Computed values

Task: estimate the r2SCAN ΔSCF on r2SCAN+rVV10 geometries result for an N atom (bonded to 2 C and Mo, and to Si of the surface) of intact adsorbed Mo(NMe2)4 on amorphous Si3N4 with 4.3 NH2 and 4.3 NH per nm² (coverage 0.86 per nm²) (remark: not checked against measurements; one small patch, and a learned potential made the glass; the surface is metastable, as it has a lower form; partly dissociated, with a bond stretched by over 18%; a bond of the surface opens).
Answer: core-level N 1s binding-energy shift (relative to N bonded to 2 C and Mo in gaseous Mo(NMe2)4) 0.46 eV, initial-state part of the N 1s shift (relative to N bonded to 2 C and Mo in gaseous Mo(NMe2)4) 1.19 eV and final-state (screening) part of the N 1s shift (relative to N bonded to 2 C and Mo in gaseous Mo(NMe2)4) -0.73 eV

Task: estimate the r2SCAN ΔSCF on r2SCAN+rVV10 geometries result for an N atom (in C8H25N4Zr; bonded to 2 C and Zr; one of 3 alike) of reacted Zr(NMe2)4 (turned into C8H25N4Zr (with H from the slab, on O)) on α-quartz SiO2(0001) with 9.7 geminal silanols per nm² (coverage 0.70 per nm²) (remark: not checked against measurements; other products may be lower).
Answer: N 1s binding energy shift with respect to N bound to 2 C and one Zr in gas-phase TDMAZr -0.23 eV, initial-state contribution to the N 1s core-level shift relative to N bonded to 2 C and Zr in gas-phase Zr(NMe2)4 0.43 eV and final-state (screening) part of the N 1s shift (relative to N bonded to 2 C and Zr in gaseous Zr(NMe2)4) -0.66 eV

Q: What does r2SCAN ΔSCF give for a pair made of H in an interstitial position and a N-site vacancy (H_i–V_N) in GaN (charge 0, atom: N with 4 Ga at 1.92 to 1.96 Å, 3.3 Å from the defect) (remark: such values missed their lab check)?
A: The N 1s core-level binding energy shift from the defect-free crystal is -0.37 eV, the initial-state contribution to the N 1s core-level shift relative to the perfect crystal is -0.30 eV and the final-state relaxation contribution to the N 1s BE shift from the perfect-lattice value is -0.07 eV.

Task: estimate the HSE06 ΔSCF on r2SCAN+rVV10 geometries result for an N atom (in C9H24HfN3; bonded to 2 C and Hf, and to Hf of the surface) of the adsorbed product of the step O-H* + Hf(NEtMe)4 → O-Hf(NEtMe)3* + HNEtMe on hydroxylated m-HfO2(001) slab with 7.6 bridge-bonded OH per nm² of surface (adsorbate coverage of 0.95 per nm²) (remark: not checked against measurements; the product may have lower forms).
Answer: N 1s core-electron binding energy (CEBE) relative to that of N with 2 C and one Hf as bonded neighbors in the free TEMAH molecule 0.03 eV